r²SCAN gives the strontium hafnium oxide SrHfO3 (P4mm) an absolute value of the nuclear quadrupole coupling constant of hafnium of 6.67 MHz and a highest ν_NQR(Hf) of 1.43 MHz.
r²SCAN predicts that InGaS2 (I4/mcm) has an electron occupation of the 3p subshell per sulfur atom of 4.6 and an occupied S 3p band centre relative to E_F of -3.43 eV.